Simulation summary

crystal & space group & case & theory & result \\
\hline
monoclinic VTlBr4 & C2/m & - & r2SCAN+U+rVV10 & magnetization 0.13 T \\
K7Ag3O8 & P1 & - & HSE06 & calculated minimum direct band gap 2.73 eV; calculated band gap including spin-orbit coupling 2.71 eV \\
EuPt2 & Fd-3m & - & r²SCAN & fractional change in magnetic moment per fractional change in volume 0.04; bulk modulus 146 GPa \\
cubic PtCaBa2O6 & Fm-3m & - & r²SCAN & Pugh ratio (K/G) 1.88; compressional wave velocity 5.48 km/s; sound velocity v_T (shear mode) 3.05 km/s; average elastic wave velocity v_m 3.40 km/s; Debye characteristic temperature 414 K; minimum lattice thermal conductivity 1.1 W/mK \\
orthorhombic Ga3AuBa2 & Fmmm & - & r²SCAN & shear elastic modulus 20.1 GPa; Young's modulus (Y) 52.3 GPa; negative ratio of transverse to axial strain 0.30; crystallographic density D_x 6.57 g/cm³; bulk modulus 43.8 GPa; universal elastic anisotropy index 0.05 \\
YNi4Rh2 & I4/mmm & - & r²SCAN & formation enthalpy -0.2 eV per atom \\
Sr3Mg4Pd4 & Immm & - & r²SCAN & shear elastic modulus 22.9 GPa; Young's modulus (Y) 59.9 GPa; negative ratio of transverse to axial strain 0.31; crystallographic density D_x 5.04 g/cm³; bulk modulus 51.3 GPa; universal elastic anisotropy index 0.41 \\
Y2RuCu & P4/mmm & 99Ru Mössbauer spectrum & r²SCAN & ruthenium isomer shift referenced to metallic ruthenium -0.08 mm/s; e²qQ for Ru 0.34 mm/s; electric field gradient V_zz at Ru 4.42 ×10²¹ V/m²; Ru quadrupolar asymmetry parameter η_Q 0.00 \\
triclinic C12H12N2O8S & P-1 & - & r2SCAN + SOC & SOC-induced valence-band spin splitting 0.00 meV; linear spin-splitting coefficient for holes 0.00 eV Å; energy separation of the spin-split conduction bands 0.00 meV; conduction-band spin-splitting coefficient α 0.00 eV Å \\
ScCr6GaGe5 & Pm & - & r²SCAN & largest sphere-integrated spin magnetisation 2.69 μB; stabilization energy of the best altermagnetic state over the best competing magnetic state -67 meV per magnetic atom \\
tetragonal YBaB12 & P4/mmm & - & r²SCAN & density of electronic states at ε_F 0.070 per eV per atom \\
CaNi5Sn3 & Cmcm & - & r²SCAN & formation enthalpy -0.2 eV per atom \\